## Bi1 Nb2 Pd9 (space group P4/mmm, #123)
DFT (r2SCAN) results
enthalpy of formation: -0.3 eV atom⁻¹

## KEuMnO3 (space group Cmcm)
r2SCAN+U results
magnetic moment per atom: 0.0 μB/atom

## In1 Ir2 Sb1 Ta2 (space group I4̄2d, #122)
r2SCAN shifted to the HSE06 gap results
ordinary-ray index of refraction at a wavelength of 589 nm: 4.95
refractive index for 589 nm light polarised parallel to the c-axis: 4.96

## La1 Po2 (space group P4/nmm, #129)
r2SCAN+rVV10 results
cell volume per atom: 35 A^3/atom

## La4 Pd1 Ru1 (space group C2/c, #15)
DFT (r2SCAN) results
cell volume per atom: 32 A^3/atom

## Y5Au2In (space group I4/mcm)
DFT (r2SCAN) results
magnetisation μ0M: 0.032 T
spin polarization at EF: 1 %

## Cd1 Se2 Zn1 (space group Pmn2₁, #31)
r2SCAN+rVV10 results
mean Bader atomic volume of cadmium: 21.3 Å³
mean Bader atomic volume of zinc: 14.9 Å³
mean Bader atomic volume of selenium: 32.3 Å³

## Fe1 Ni5 Rh4 (space group C2/m, #12)
DFT (r2SCAN) results
worst-axis ρ0λ: 11.9 ×10⁻¹⁶ Ω m²
spin polarization of the current: 39 %

## antimony sulfobromide (space group Pnma, #62)
r2SCAN+rVV10 shifted to the HSE06 gap results
theoretical onset–gap separation (E_onset − E_gap): 0.24 eV
E_onset (direct absorption, α = 10/μm): 2.99 eV
absorption coefficient at 589 nm from direct transitions: 0.00 per μm
ideal solar cell efficiency for a 0.5 μm thick absorber with direct absorption only: 8.9 %

## Y2CrS4 (space group Pca21)
DFT (r2SCAN) results
bandgap pressure coefficient αP: -76.2 meV/GPa
theoretical band gap volume deformation potential: 5.73 eV
theoretical direct-gap volume deformation potential aV: 5.73 eV
logarithmic derivative of the magnetic moment with respect to volume: 0.21
bulk modulus: 75.1 GPa

## Rb2 S1 Se1 Zn1 (space group P2₁/m, #11)
r2SCAN+rVV10 results
energy above the ground-state hull: 109 meV atom⁻¹
crystal binding energy relative to isolated atoms: 2.96 eV atom⁻¹
volumetric mass density: 3.57 g/cm³

## In4 Pd1 Pt1 Sr2 (space group Amm2, #38)
DFT (r2SCAN) results
Im ε_inter at ħω = 3 eV: 11
Im ε_inter at ħω = 5 eV: 4.0

## tin ditelluride (space group I4̄2d, #122)
r2SCAN+rVV10 results
enthalpy of formation: -0.1 eV atom⁻¹

## LaGaIrO6 (space group P-31c)
DFT (r2SCAN) results
valence-band separation Ev1 − Ev2 within the VBM spin channel: 0.04 eV

## Hf3 Ir5 (space group Cmmm, #65)
DFT (r2SCAN) results
plasma energy: 3.70 eV
Fermi velocity vF (rms): 4.42 ×10⁵ m/s
electrical resistivity times electron MFP: 17.1 ×10⁻¹⁶ Ω m²
minimum unscreened plasma frequency: 3.52 eV
max. plasma freq.: 4.01 eV
figure of merit ρλ along the optimal transport axis: 14.6 ×10⁻¹⁶ Ω m²

## Sr5Ag4In (space group P4/mmm)
DFT (r2SCAN) results
absorption cross section per particle volume (C_abs/V) for a small sphere immersed in water, 400 to 700 nm: 32 μm²/μm³
absorption cross section per particle volume (C_abs/V) for a small sphere immersed in water, 700 to 1350 nm: 11 μm²/μm³

## Mo1 Nb8 (space group I4/mmm, #139)
DFT (r2SCAN) results
reflectivity (450 nm): 59 %
reflectivity (550 nm): 56 %
reflectivity (633 nm): 57 %
reflectivity (650 nm): 58 %

## KAsSe2 (space group Cc)
hybrid DFT (HSE06) results
theoretical direct gap Eg^dir: 2.39 eV
theoretical SOC-corrected band gap: 2.21 eV

## Mg2 N4 Sc1 Ta1 (space group P2/m, #10)
DFT (r2SCAN) results
cohesion energy calculated with SO coupling: 5.77 eV atom⁻¹

## nickel trifluoride (space group C2, #5)
r2SCAN+U results
valence band effective density of states Nv at 300 K: 8.7e+19 per cm³
valence-band separation Ev1 − Ev2 within the VBM spin channel: 0.42 eV
energy distance to the opposite-spin VBM: 0.57 eV

## Pb1 Rh6 U1 (space group P4/mmm, #123)
DFT (r2SCAN) results
absorption cross section per particle volume (C_abs/V) for a small sphere immersed in water, 400 to 700 nm: 9.4 μm²/μm³
absorption cross section per particle volume (C_abs/V) for a small sphere immersed in water, 700 to 1350 nm: 3.2 μm²/μm³

## C1 La1 Mn2 Si2 (space group P4/mmm, #123)
DFT (r2SCAN) results
modulus of rigidity: 89.7 GPa
Young's modulus of elasticity: 212 GPa
Poisson's ratio: 0.18
volumetric mass density: 5.80 g/cm³
bulk modulus: 112 GPa
universal anisotropy: 0.01

## Ag4 Bi3 Ge1 Te8 (space group R3̄m, #166)
r2SCAN+rVV10 results
zz component of the Bi electric-field-gradient tensor in its principal axis system: 2.20 ×10²¹ V/m²
bismuth electric field gradient (EFG) asymmetry parameter: 0.18
magnitude of e²qQ/h at the Bi site: 22.4 MHz
position of the highest-frequency peak in the bismuth NQR spectrum: 3.73 MHz
zz component of the Ge electric-field-gradient tensor in its principal axis system: -0.42 ×10²¹ V/m²
germanium electric field gradient (EFG) asymmetry parameter: 0.00

## C1 Sn2 V6 (space group P6̄2m, #189)
DFT (r2SCAN) results
worst-axis ρ0λ: 32.0 ×10⁻¹⁶ Ω m²

## Bi1 C1 N1 Y3 (space group P3̄m1, #164)
DFT (r2SCAN) results
average interband dielectric loss factor ε″ over the 800–2500 nm band: 22

## TiTaRhPt (space group I-4m2)
DFT (r2SCAN) results
mean Bader atomic volume of titanium: 9.5 Å³
mean Bader atomic volume of tantalum: 13.8 Å³
mean Bader atomic volume of rhodium: 18.0 Å³
mean Bader atomic volume of platinum: 20.7 Å³

## Ga2 S1 Sc4 (space group C2/m, #12)
DFT (r2SCAN) results
cell volume per atom: 20 A^3/atom

## O6 Pt1 Sr4 (space group R3̄c, #167)
hybrid DFT (HSE06) results
theoretical Eg: 4.0 eV

## Bi1 Cl6 Cu2 (space group C2, #5)
r2SCAN+U+rVV10 results
magnetic moment per atom: 0.1 μB/atom

## Be1 Ce1 N3 Pu1 (space group P2₁/m, #11)
DFT (r2SCAN) results
mean Bader atomic volume of cerium: 17.5 Å³
mean Bader atomic volume of beryllium: 1.6 Å³
mean Bader atomic volume of plutonium: 18.1 Å³
mean Bader atomic volume of nitrogen: 15.0 Å³

## Ag3 Mg4 (space group I4/mmm, #139)
DFT (r2SCAN) results
bulk modulus B: 63 GPa

## K3 Li1 Ni1 O4 (space group C2/c, #15)
r2SCAN+U results
electron effective mass m*: 4.00 m_0